Computed values

Within HSE06 on r2SCAN+rVV10 geometries, tetragonal (P42/nmc) HfO2 with Gd on 12.5% of the cation sites, Si on 6.25% of the cation sites and compensating vacancies on 3.12% of the O sites (stress-free, one quasi-random Hf26Gd4Si2O62 cell) (remark: the same calculation in r2SCAN+rVV10 missed its lab check; the polar phase is strongly distorted; the tetragonal cell is distorted, and is tetragonal only on average) is found to have a total energy difference with respect to the polar Pca2_1 polymorph of -58.3 meV per formula unit.
Within HSE, an O vacancy with added H and F near the interface of amorphous Al2O3 on β-Ga2O3(-201) (d_int = 1.1 Å (in a-Al2O3, from interface #1)) (remark: one site in one model; shallow levels aren't counted; its depth differs with its charge) is found to have a stable charge across the gap of β-Ga2O3 of 2 e.
An O atom (bonded to 1 Ga and 2 Zn; 2.96 Å from the defect) at an O vacancy (charge +2; the missing O was bonded to 4 Zn; nearest metals Zn at 1.9 Å, Zn at 2.0 Å, Zn at 2.2 Å, Zn at 2.5 Å and Zn at 3.4 Å) in amorphous multicomponent oxide with In, Ga and Zn cations in a mole ratio of 1:1:4 was studied in LAK on r2SCAN geometries (remark: such values missed their lab check; a learned potential made the glass; includes a lasting rearrangement of the glass), where its ¹⁷O QCC (C_Q) equals 4.45 MHz.
Within HSE06 on r2SCAN+rVV10 geometries, HfO2 in the antipolar Pbca structure with a cation-site Ce doping level of 6.25% (coherent with the (001) plane of the polar phase at +1% biaxial strain, in its own most stable orientation, one SQS supercell (Hf30Ce2O64)) (remark: not checked against measurements) is found to have a shift of the highest occupied level from its position in the polar Pca2_1 film, using anion alignment of -0.11 eV and a conduction band edge relative to that of the polar Pca21 film, with levels aligned at the anions of 0.06 eV.
The recoil ejection of SiBr from the surface of bare p(2×2) buckled-dimer (100) surface of silicon modified by adding 3.4 HBr per square nanometer (one run with SiBr recoiling as a unit at an initial 19.03 eV along the outward normal, bound to the surface by 3 Si–Si bonds, its Si starting 2.07 Å below the uppermost atom, 1.18 nm² supercell at 0 K) was studied in r2SCAN molecular dynamics, where its change in SiBr height from 0 to 72.39 fs equals 3.53 Å, its change in SiBr height from 0 to 84.35 fs equals 4.02 Å, its change in SiBr height from 0 to 96.89 fs equals 4.51 Å, its change in SiBr height from 0 to 109.94 fs equals 5.01 Å and its change in SiBr height from 0 to 123.14 fs equals 5.51 Å.
Within ωB97X-D3(BJ), gaseous La(OH)(OiPr)2⁺ (doublet, cation of: hydroxodiisopropoxolanthanum) is found to have a La Hirshfeld charge of 1.13 e, a hydroxo ligand Hirshfeld charge q(OH) of -0.28 e, a least positive Hirshfeld charge on one isopropoxo ligand of -0.20 e, a most positive Hirshfeld charge on one isopropoxo ligand of 0.34 e, a La Hirshfeld spin population of 0.01 and a Hirshfeld Nα − Nβ for the hydroxo ligand of 0.00.
A Hf atom (bonded to 4 Cl, and to 2 N of the surface) of intact adsorbed HfCl4 on NH/TiN(111) (1 ML, bulk-continuation N sites) (surface concentration Γ = 1.08 nm⁻²) was studied in r2SCAN ΔSCF on r2SCAN+rVV10 geometries (remark: its lab check passed, but had no case like this; an idealized termination; its calibration, in a metal, may not carry over; less sure for a transition metal in a compound), where its Hf 4f7/2 binding energy (referenced to the Fermi level, calibrated to one measured line) equals 16.65 eV.
Cl on O's site next to Sr on Zr's site in monoclinic ZrO2 in P21/c (in its lowest form at each charge) was studied in r²SCAN (remark: the supercell may bias an open shell's anisotropy; unreliable, as a carrier is only weakly bound; not checked against measurements), where its P_min (q = -2, EF at VBM), lowest principal value of the elastic dipole tensor Pij (P > 0 for expansion) equals 12.1 eV, its elastic dipole P_mid (intermediate eigenvalue, positive for outward expansion of the crystal), charge -2, EF = VBM equals 27.7 eV and its largest principal value of the elastic dipole tensor in charge state -2 with the Fermi level at the VBM (positive for lattice expansion) equals 36.9 eV.
Within r2SCAN-D4/SMD//B3LYP-D4, the aqueous Hf(OH)2F-OHf(OH)3 + H2O2 reaction (Hf–O cleaved, etchant O–O bond preserved, HfO2 cluster model) (plus 3 explicit H2O, etchant conc. 1 M, route beginning with attachment of the incoming group to the metal) (remark: this method missed its lab check; includes the metal's uptake of water; the metal may hold too few waters; forms with a further bridge, which can be much lower, were left out) is found to have a relative Gibbs energy of IM3 (bond unbroken, new non-aqua ligand on the metal center, separated reactants = 0, 25 °C) of -134.1 kJ/mol, a fourth transition-state free energy with respect to infinitely separated reactants (hafnium–oxygen bond cleavage, 25 °C) of -77.5 kJ/mol and a free energy of the product complex with respect to the isolated reactants at 25 °C of -97.1 kJ/mol.
Within RPBE//r2SCAN+rVV10, the reaction Mg(C2H5)* + F* + Zn(C2H5)2(g) → Mg(C2H5)2* + ZnF(C2H5)(g) at a top Mg atom (originally bonded to 5 F) on MgF2(110) (1.58 nm² cell) (remark: not checked against measurements) is found to have a ΔE_rxn for the ligand-uptake step of 2.90 eV.
Within ωB97M-V//ωB97X-D3(BJ), gaseous Zr(OMe)4(SMe2) (name: (dimethyl sulfide)tetramethoxozirconium) (remark: more diffuse functions might bind the anion more; the ion is at best metastable) is found to have a Zr(4d) character of the attached electron's orbital at the anion's equilibrium geometry of 44 %, a Zr(5s) character of the attached electron's orbital at the anion's equilibrium geometry of 14 %, an O(2p) character of the attached electron's orbital at the anion's equilibrium geometry of 5 %, an excess-electron MO fraction outside the free atoms' occupied AO shells (optimized anion) of 23 % and an excess-electron orbital RMS radius (optimised anion) of 2.8 Å.
Within r²SCAN, orthorhombic NiAl3 in Pnma (cementite structure with lattice parameters c < a < b, uniaxial tensile stress in the [001] direction, transverse stresses relaxed) is found to have an ε_trans (⊥ load, ⊥ [100]) at ε_axial = +1% of -0.3 %, an ε_trans (⊥ load, ⊥ [100]) at ε_axial = +2.5% of -0.6 %, an ε_trans (⊥ load, ⊥ [100]) at ε_axial = +5% of -1.2 %, an ε_trans (⊥ load, ⊥ [100]) at ε_axial = +7.5% of -1.8 %, an ε_trans (⊥ load, ⊥ [100]) at ε_axial = +10% of -2.6 % and an ε_trans (⊥ load, ⊥ [100]) at ε_axial = +12.5% of -3.2 %.
Within r2SCAN+rVV10, a surface Mg atom (bonded to 5 O, and to Si of the adsorbate; 0.1 Å above the adsorbate-free surface's top heavy atom) beside the adsorbed product of the step Si2Cl6 → SiCl3* + SiCl3* (SiCl3 = trichlorosilyl) on clean (100) surface of MgO (surface concentration Γ = 0.71 nm⁻²) (remark: the product may have lower forms) is found to have a shortest Mg-O bond distance of 2.00 Å, a longest Mg–O bond of 2.42 Å and a d(Mg–Si_ads) of 2.82 Å.
Ni_{Al} in wurtzite AlN in P6_3mc (charge -1, spin 1, about Cs symmetry, nucleus: N with 3 Al at 1.83 to 1.86 Å and 1 Ni at 2.01 Å, 2.01 Å from the atom with the most spin, mean of 2 alike) was studied in r2SCAN on HSE06 geometries, where its ¹⁴N NQCC equals 0.70 MHz and its Voronoi atomic spin population ρ equals 0.079 electrons.
Zn_{C} in cubic C in Fd-3m (spin state with total moment 2 μB for defect charge 0 and 1 μB for defect charge -1) was studied in HSE (remark: the spin is unsure), where its (0/-) level relative to the valence band maximum equals 1.94 eV and its (0/-) level's depth below the conduction band minimum equals 3.36 eV.
Within r²SCAN, In_i in amorphous TiO2 (defect charge +3, ensemble average over cells) (remark: not checked against measurements; a learned potential made the glass; a lower path may be missing) is found to have a barrier to diffuse 10 Å from its lowest-energy site of 2.82 eV.
Within PBEsol ΔSCF on r2SCAN+rVV10 geometries, a W atom (in C4O4W; bonded to 4 C, and to 4 Al of the surface) of the adsorbed product of the step W(CO)5* → W(CO)4* + CO* (earlier: W(CO)6 dissociates at its bond to CO) on bare Al(111) (coverage 0.91 per nm²) (remark: its lab check passed, but had no case like this; its calibration, in a metal, may not carry over; the product may have lower forms; less sure for a transition metal in a compound) is found to have a W 4f7/2 binding energy (referenced to the Fermi level, calibrated to one measured line) of 31.11 eV.
A surface Si atom (bonded to 3 O, and to N of the adsorbate; 1.5 Å below the adsorbate-free surface's top heavy atom) beside reacted atomic N (turned into CH3N (with CH3 from the slab, on Si)) on am-SiO2 with a surface concentration of 4.1 Si-CH3 moieties per nm² (surface concentration Γ = 0.69 nm⁻²) was studied in r2SCAN on r2SCAN+rVV10 geometries (remark: one small patch, and a learned potential made the glass; other products may be lower), where its ground-state QTAIM charge of Si equals 3.18 e and its atoms-in-molecules (AIM) charge on Si with the core vacancy present and its charge counted equals 3.34 e.
P_{Ge} in triclinic ordered GeSe0.75S0.25 in P-1 (ordered alloy, Wyckoff 2i, site coordination 1 S + 2 Se, d_avg = 2.53 Å) was studied in DD-RSH-CAM (remark: this method missed its lab check), where its (+/-) level relative to the valence band maximum equals 0.90 eV and its (+/-) level's depth below the conduction band minimum equals 0.51 eV.
Within RPBE on r2SCAN geometries, vacancy-mediated gold diffusion in hexagonal NbN in P-6m2 (at a Nb lattice site with a paired Nb vacancy, rich limits bounded by the pure elements or by spontaneously forming vacancies, no competing compounds included) (remark: the same calculation in r2SCAN missed its lab check; diffusion in real samples may be far faster) is found to have an Ea for diffusion, equilibrium cv, Nb-rich of 5.22 eV and an Ea for diffusion, equilibrium cv, N-rich of 3.31 eV.
Within LDA, a perovskite (BaZrO3)_8 cell with Bi occupying 1 and Na occupying 1 of the Ba positions (min-energy config. found, stress = 0, SG Pm, axes apc ≤ bpc ≤ cpc) (remark: not checked against measurements; the cell is polar, so this may be a frozen ferroelectric's response; includes local shifts around the defects) is found to have an ionic polarisation (point-charge model, formal valences) of 14.3 μC cm⁻².
Within LAK on r2SCAN geometries, an In atom (bonded to 6 O; 3.78 Å from the defect) at an O vacancy holding one H (charge -1; as H on metal; the missing O was bonded to 2 In and 1 Ga; nearest metals Ga at 2.0 Å, In at 2.4 Å, In at 2.4 Å, Zn at 3.1 Å and Ga at 3.1 Å) in amorphous multicomponent oxide with In, Ga and Zn cations in a mole ratio of 2:1:3 (remark: such values missed their lab check, which had only other elements; a learned potential made the glass; it may ionize in a larger cell; metals trap two of the electrons, and in HSE06 such forms are almost never as stable as charge +1; includes a lasting rearrangement of the glass) is found to have a ¹¹⁵In C_Q of 171 MHz.
Within HSE, S_{O}–Nb_{Hf} in m-HfO2 (defect charge 0, S = 1/2, O position (3 × Hf, d_avg = 2.08 Å), ~C1 point symmetry) is found to have a spin population summed over all Hf atoms of 0.04 electrons, a spin population summed over all Nb atoms of 0.75 electrons, a spin population summed over all O atoms of 0.18 electrons and a spin population summed over all S atoms of 0.03 electrons.
Within r2SCAN+rVV10, the band of the bend of CH bonded to two C and Ru (the 2nd highest in wavenumber of 6 such; one mode per cell) at the reacting site after the step RuCp2 → Ru(C5H5)* + C5H5* on clean W(110) (1.1 nm² surface cell) (remark: not checked against measurements; the product may have lower forms) is found to have an out-of-plane IR intensity per cell of 0.0 km/mol.
B≡Si3 in place of •Si≡Si3 near the (001) Si/HfSiO4 interface (0.6 Å deep in Si, interface 2, bottom Si(001)/HfSiO4 interface) was studied in HISS (remark: one site in one model; the same calculation in HSE06 missed its lab check), where its ε(0/-1) − E_VBM, Si equals 1.31 eV.
A freestanding [100]-oriented nanowire, 1.01 nm in diameter, of cubic TaC in Fm-3m (wire stoichiometry Ta16C16, 32 atoms in the 1D unit cell) was studied in PBEsol on rescaled r2SCAN geometries (remark: this method missed its lab check on elements' work functions), where its WF equals 3.76 eV.
Within HISS, Ti_{Zn} in sphalerite (ZnS) (spin state with total moment 0 μB for defect charge +2 and 1 μB for defect charge +1) (remark: such values missed their lab check) is found to have a reorganisation energy λ for q = +2, starting at the q = +1 equilibrium geometry of 0.57 eV, a Huang–Rhys factor in charge state +2, starting from the geometry of charge state +1 of 18, an effective phonon energy at charge +2, +2/+1 configuration coordinate of 31 meV, a reorganisation energy λ for q = +1, starting at the q = +2 equilibrium geometry of 0.60 eV, a Huang–Rhys factor in charge state +1, starting from the geometry of charge state +2 of 18 and an effective phonon energy at charge +1, +2/+1 configuration coordinate of 31 meV.
the decomposition of surface-bound NHNH to 2 surface-bound NH fragments on the Ir(100) facet was studied in RPBE//rev-vdW-DF2, where its intrinsic activation energy of the surface step, from the adsorbed reactant equals 0.55 eV and its transition-state energy relative to the gas-phase reactant equals -1.70 eV.
Within HSE, Hg_{Ge} in rutile GeO2 in P4_2/mnm (charge +1, spin 1/2, about D2h symmetry, nucleus: O with 2 Ge at 1.83 Å and 1 Hg at 2.08 Å, 2.08 Å from the atom with the most spin, mean of 2 alike) is found to have a PAW-sphere p spin population of the atom of 0.205 electrons.
Within r2SCAN+rVV10//rev-vdW-DF2, the reaction C2H2* → CHC* + H* on Ru/Si-terminated CsCl-type RuSi(110) precovered with 9.3 SiCl per nm² (0.97 nm² cell) (remark: not checked against measurements; the surface itself rearranges; the layer rearranges into a lower form than its reference; an adsorbed state may be short-lived; the layer has a lower arrangement that the search missed; the products may have a lower form, or attract) is found to have a reaction energy for separately adsorbed reactants and products of 1.41 eV.
the aqueous cleavage of the Ge-Si bond of Ge(OH)2-Si on an edge of a ten-atom cage cut from silicon and capped with H, as on a (100) face, with Si elsewhere (a cluster model of SiGe) by HF2⁻ (3 further explicit waters, etchant at 1 mol/L, associative path) was studied in ωB97M-V/SMD//B3LYP-D4 (remark: this method missed its lab check), where its ΔG of the reactant complex vs. separated reactants (25 °C) equals 15.0 kJ/mol, its ΔG_TS1 relative to the sum of the isolated reactants (Ge–F bond making, T = 25 °C) equals 45.8 kJ/mol, its Gibbs free energy of the first intermediate (adduct) relative to the separated reactants at 25 °C equals 32.1 kJ/mol, its ΔG‡(TS2) with respect to the separated reactants for Ge–Si bond scission at 25 °C equals 103.3 kJ/mol, its Gibbs free energy of the second intermediate (bond cleaved, new group on the central atom) relative to the separated reactants at 25 °C equals 97.0 kJ/mol and its Gibbs free energy of TS3 (3 H transfers) relative to the separated reactants at 25 °C equals 122.3 kJ/mol.
Within LAK ΔSCF on r2SCAN geometries, amorphous Ga2O3 (defect-free) (remark: such values missed their lab check; a learned potential made the glass) is found to have a sample-averaged shift in mean BE(O 1s) − BE(Ga 2p) from crystalline β-Ga2O3, 8 quenched samples of -0.08 eV, a Δ⟨EB(O 1s) − EB(Ga 2p)⟩ relative to crystalline β-Ga2O3, minimum of 8 quenched samples of -0.14 eV, a change in the average core-level binding-energy difference O 1s minus Ga 2p from crystalline β-Ga2O3, maximum among 8 quenched samples of -0.04 eV and a 1 × standard deviation of the change in the average binding-energy difference, O 1s minus Ga 2p, over 8 melt-quenched models of 0.03 eV.